* TaSiTe [P4/nmm], neutral Si vacancy, 24-atom cell, from the pure elements: SG4 (remark: doubtful: it includes the strain energy of another functional's geometry) formation energy E<sub>f</sub> 3.19 eV
* (11-20)-oriented Pb<sub>2</sub>CdTe<sub>3</sub> surface [#164], 11.1 Å thin film: r²SCAN+rVV10 valence band maximum below the vacuum level 4.97 eV